Task: estimate the DFT-r2SCAN result for the (100) surface of Ru5Ir4 (I4/mmm) (4.0 Å film).
Answer: electron work function 4.45 eV

Q: What does PET-OMat-S+D3(BJ) (machine-learned potential) give for a B_{i}[0] center in Sb2Se (P-3m1) (antimony-rich, 36 atoms/cell)?
A: The energy of formation is 2.16 eV.

Q: What does DFT-r2SCAN give for In3AlN2As2 (Cm)?
A: The shortest interatomic distance d_min is 2.025 Å.

Task: estimate the DFT (LDA) result for manganese monosulfide (Cmc2_1).
Answer: maximum spin magnetic moment on a single atom 4.256 μ_B
When MnS (α, Fm-3m) is measured, the ordered moment is 5 μB (for Mn, low temperature, neutron diffraction).